| Crystal | Symmetry | Case | Theory | Remark | net magnetic moment μ [Bohr magnetons per atom] |
|---|---|---|---|---|---|
| ZrCoSb | F-43m, #216 | on the lattice of TiCoSb | LDA | - | 0.00 |
| TiAgPt₂ | P-6m2, #187 | on the lattice of TiAgAl2 | PBEsol | - | 0.12 |
| AgCo₂Ge | Fm-3m, #225 | on the lattice of LiCo2Ge | r²SCAN | doubtful | 0.32 |
| IrPtAg₂ | P4/mmm, #123 | - | RPBE | - | 0.20 |
| WCo₂Ag | P4/mmm, #123 | on the lattice of TaCo2Ag | LDA | - | 0.00 |
| Ru₂Si | P-62m, #189 | on the lattice of Pd2Si | LDA | - | 0.00 |
| LuNiSb | F-43m | on the lattice of TiNiSb | PBEsol | - | 0.00 |
| CoAl | Pm-3m, #221 | on the lattice of IrAl | r²SCAN | - | 0.23 |